DFT results

| Formula | Symmetry | Functional | Result |
|---|---|---|---|
| cubic magnesium dioxide | - | LDA | average volume per atom 9.1 A^3/atom |
| LiSbS2 | Pnma | HSE06+D3(BJ) | bulk elastic modulus 43 GPa |